First-principles data

We ran hybrid DFT (HSE06) on a neutral Th vacancy in ThS2 (space group Fm-3m) (48-atom cell, S-rich) (remark: doubtful: it includes the strain energy of another functional's geometry) and found that its formation energy is 5.9 eV.
When the neutral O vacancy (V_O) (4-fold site) in BaZnS₂O₈ (space group P3̄) (36 atoms per supercell, pure elements as reference) is calculated with hybrid DFT (HSE06), the formation energy is 3.1 eV.
We ran hybrid DFT (HSE06) on a neutral Si vacancy (8-fold site) in NbNiSi2 (space group P4/nmm) (32-atom cell, from the pure elements) (remark: doubtful: it includes the strain energy of another functional's geometry) and found that its formation energy is 2.6 eV.
When neutral Al on the Cu site (Al_Cu) (next to 1 Al, 3 Co and 8 Cu) in intermetallic Co₂PtCu₁₂Al (space group C2/m) (32 atoms per supercell, pure elements as reference) is calculated with DFT (r2SCAN) (remark: doubtful), the formation energy is -0.7 eV.
When neutral Ge on the Ru site (Ge_Ru) (site 3 of 3) in scandium ruthenium germanide Sc₆Ru₅Ge (space group Immm) (24 atoms per supercell, pure elements as reference) is calculated with DFT-PBEsol, the formation energy is -0.9 eV.
We ran PET-OMAD-S (machine-learned potential) on neutral Zn on the Be site (Zn_Be) (site 3 of 5) in Be₅Zn₅S₈Te₂ (space group Cm) (40 atoms per supercell, pure elements as reference) and found that its formation energy is 0.4 eV.
When a neutral Sn vacancy (next to 5 S and 1 Se) in a sheet of Sn2PtS5Se (27-atom cell, from the pure elements) is calculated with DFT (r2SCAN), the formation energy is 4.2 eV.
We ran DFT (r2SCAN) on the neutral O vacancy (V_O) in Mg₂GeO₄ (magnesium orthogermanate) (space group Fddd) (28 atoms per supercell, pure elements as reference) and found that its formation energy is 3.8 eV.
We ran DFT (LDA) on the neutral N vacancy (V_N) (site 1 of 3) in scandium nitride Sc₆N₅ (space group C2/m) (33-atom cell, Sc-rich growth conditions) (remark: doubtful: it includes the strain energy of another functional's geometry) and found that its formation energy is 0.2 eV.
We ran PET-OMat-S (machine-learned potential) on a neutral native Sb interstitial (Sbᵢ) in strontium yttrium rhodium antimonide Sr₂YRh₄Sb₃ (space group P4̄m2) (30 atoms per supercell, pure elements as reference) and found that its formation energy is 0.9 eV.
We ran hybrid DFT (HSE06) on the neutral Ge vacancy (V_Ge) (next to 2 Ge and 2 Sn) in ordered Sn₀.₄Ge₀.₆ (space group I4₁) (30-atom cell, Sn-rich growth conditions) (remark: doubtful: it includes the strain energy of another functional's geometry) and found that its formation energy is 2.1 eV.
When neutral Ag on the Au site (Ag_Au) in intermetallic Au₃Ag₇Al (space group P3) (33 atoms per supercell, pure elements as reference) is calculated with DFT-PBEsol, the formation energy is 0.2 eV.